Simulation summary

Formula	Space group	System	Theory	Remark	Result
Si	-	substitutional S dopant, charge +1, spin 1/2, about C3v symmetry, nucleus: Si with 3 Si at 2.35 Å and 1 S at 2.42 Å, 3.97 Å from the atom with the most spin	r²SCAN on HSE06 geometries	-	net spin within the atom's Voronoi cell 0.101 electrons
Ir(111), with a quarter layer of O in fcc hollows (2×2)	-	intact adsorbed Sn(NMe2)4, coverage 0.98 per nm²	r²SCAN on r²SCAN+rVV10 geometries	partly dissociated, with a bond stretched by over 18%	surface work function in the presence of the adsorbate 4.38 eV
the gas-phase dissociative ionization e⁻ + CoCp(CNMe) → Co(CNMe)⁺ + Cp + 2 e⁻	-	CNMe: methyl isocyanide	PBE0-D3(BJ)//ωB97X-D3(BJ)	not checked against measurements	0 K thermochemical threshold energy 9.43 eV
PMe3 adsorbed on α-cristobalite SiO2(101) with 4.9 single silanols per nm²	-	undissociated, 0.61 molecules/nm²	r²SCAN+rVV10	-	shortest non-bonded adsorbate P to surface H distance 2.18 Å; largest Δd(P-C) on adsorption -0.013 Å
the gas-phase dissociative ionization e⁻ + GaCl(OH) → Ga(OH)⁺ + Cl + 2 e⁻	-	-	CCSD(T)//ωB97X-D3(BJ)	not checked against measurements	0 K thermochemical threshold energy 11.73 eV
Mo(111) with adsorbed Mo(CH3)Cl4	-	-	rev-vdW-DF2	some starts fell apart, so it may be short-lived	minimum Mo(ads)-Mo(surf) bond distance 2.77 Å; closest Cl(ads)–Mo(surf) contact 2.37 Å; Mo–C bond length in the adsorbate 2.25 Å; C–H bond length in the adsorbate 1.10 Å; max. Mo-Cl bond length (adsorbate) 2.57 Å
vacant Ge site near the interface between a SiO2 layer and the underlying Si0.75Ge0.25(001) held at the in-plane lattice constant of Si	-	7.7 Å into Si0.75Ge0.25 from interface no. 1, site having 1 Ge and 3 Si atoms as bonding partners	hybrid DFT (HSE06)	one site in one model	total spin magnetisation in charge state +1 1 μB; d_min(Si-Ge) across the vacancy, q = +1 3.14 Å; maximum Hirshfeld spin moment on a single atom (Si), charge state +1 0.46 μB
EtCOOH adsorbed on amorphous HfO2 with 6.7 OH per nm²	-	undissociated, 0.84 molecules/nm²	r²SCAN+rVV10	one small patch, and a learned potential made the glass	q_ads (Bader, net) -0.03 e; E_vac(after adsorption) − E_vac(before adsorption) -0.17 eV
amorphous In-Ga-Zn-O (In:Ga:Zn = 2:1:1)	-	O atom (bonded to 2 In, 1 Ga and 1 Zn; 3.58 Å from the defect) at interstitial H (charge +1; as a hydroxyl; nearest metals In at 2.6 Å, In at 2.8 Å, In at 2.8 Å, In at 3.0 Å and Ga at 3.1 Å)	DFT (r2SCAN)	such values missed their lab check; a learned potential made the glass	¹⁷O NMR quadrupolar coupling parameter C_Q 4.88 MHz; quadrupole asymmetry parameter η 0.45
AlN	P63mc	periodically ordered alloy containing 1 As_N per 8 N lattice sites, wurtzite phase, neutral Al8N7As cell with P3m1 symmetry, under uniaxial tensile stress in the [0001] direction	DFT (r2SCAN)	-	true tensile stress at 1% strain 3.08 GPa; true tensile stress at 2.5% strain 7.64 GPa; true tensile stress at 5% strain 15.0 GPa; true tensile stress at 7.5% strain 21.5 GPa; true tensile stress at 8.8% strain 24.3 GPa; true tensile stress at 10% strain 26.7 GPa
wurtzite-type Al0.67Sc0.33N containing Hf at 18.8% of cation sites and charge-balancing cation vacancies at 6.25% of cation sites	-	fully relaxed, single Al20Sc16Hf9N48 SQS	r²SCAN+rVV10	-	mass density ρ 5.100 g cm⁻³; ω_eff,⊥ of the polar phonons (⊥ c) 570 1/cm; effective polar-mode frequency along the c-axis 302 1/cm
gas-phase dissociation 4-CF3C6H4NH2 → C7H5F3N (SMILES [NH]c1ccc(C(F)(F)F)cc1) + H	-	parent molecule: 4-(trifluoromethyl)aniline	ωB97M-V//ωB97X-D3(BJ)	not checked against measurements	0 K bond dissociation energy 3.99 eV
reaction WCl5* + SiH3* → WCl4* + SiH3Cl* on the Si-terminated tetragonal WSi2(112) surface	-	-	optB88-vdW//rev-vdW-DF2	the same calculation in rev-vdW-DF2 missed its lab check; the saddle is mainly another motion than the bond's breaking; a reactant or product has no intact minimum; further bonds break past the saddle	E_act vs. separately adsorbed reactants 0.49 eV
Al(C2H5)* + H* → Al* + C2H6* on the Al-terminated RuAl(100) surface	-	-	RPBE//rev-vdW-DF2	this method puts whole depositions too far uphill	reaction energy at infinite separation of the adsorbed species -0.53 eV
free-standing (010) slab of polar orthorhombic (Pca21) Hf0.5Zr0.5O2 with 8 cation layers	-	c as the polar axis, Hf layers alternating with Zr layers, each surface carrying 2 adsorbed H2O per 27 Å²	r²SCAN+rVV10	not checked against measurements	average bond distance in metal layer 1 counting inward from the surface (mean of top and bottom) 2.132 Å; average bond distance in metal layer 2 counting inward from the surface (mean of top and bottom) 2.141 Å; average bond distance in metal layer 3 counting inward from the surface (mean of top and bottom) 2.141 Å; average bond distance in metal layer 4 counting inward from the surface (mean of top and bottom) 2.140 Å
4H-SiC	P63mc	F-F pair (F_i–F_i), 4H polytype, charge 0, C1 symmetry, local vibrational mode: the highest of 2, mainly a stretch of Si-F, in a phonon gap	DFT (r2SCAN)	its lab check passed, but had no case like this	harmonic wavenumber 704 1/cm; harmonic wavenumber (¹³C in place of ¹²C at a nearby C) 694 cm-1